Calculated properties

Within r2SCAN, MgOsSi (space group Fdd2) is found to have an E_f of -0.15 eV atom⁻¹.